Computed values

Task: estimate the AM05 result for Ta$_3$NbSi$_4$C$_8$ (P3m1, no. 156).
Answer: average DOS within approximately ±0.4 eV of the Fermi level 0.240 states/eV per atom

Task: estimate the DFT-r2SCAN result for a germanium-on-antimony substitution ($\mathrm{Ge_{Sb}}$) (5-fold site) in LaPd$_2$Sb$_2$ (P4/nmm, no. 129) (25% Ge substitution).
Answer: average DOS within approximately ±0.4 eV of the Fermi level 0.440 states/eV per atom